BaSrGe4As4 (space group No. 10) was studied in r²SCAN+rVV10, where its average As-site bond length (3 nearest neighbors) equals 2.617 Å.
arsenic (As) (space group No. 12) was studied in r²SCAN+D3(BJ), where its average As-site bond length (3 nearest neighbors) equals 2.513 Å.